Computed values

| Compound | Symmetry | System | Theory | Calculated widest gap near the Fermi level [eV] | Calculated gap between filled and empty levels [eV] |
|---|---|---|---|---|---|
| Na$_{3}$InCl$_{6}$ | #148 | Te incorporated on the Cl sublattice (TeCl), 1 of 18 replaced | rMS-RPBEl | 2.354 | 0.772 |